Computed values

We ran HSE06@PBE on the (100) surface plane of ordered InSe0.5S0.5 (No. 31) (4.1 Å slab) and found that its CBM depth below vacuum is 4.3 eV.
We ran PBE on ordered Sn0.5Si0.5O2 (No. 4) and found that its ΔH_f is -2.0 eV per atom.
When MgCdPbO4 (No. 74) is calculated with LDA, the theoretical density is 7.490 g/cm^3, the mean nearest-neighbour (NN) spacing is 2.094 Å, the cell length a is 6.249 Å, the b is 6.393 Å, the c is 9.054 Å and the mean Cd–neighbor distance (6 nearest neighbors) is 2.242 Å.
When a neutral Ni vacancy in CoNiSi4 (Pmmn) (24-atom cell) is calculated with PBEsol, the mean outward NN displacement Δr around the defect is -0.102 Å and the maximum displacement of a host atom from its unrelaxed position is 0.134 Å.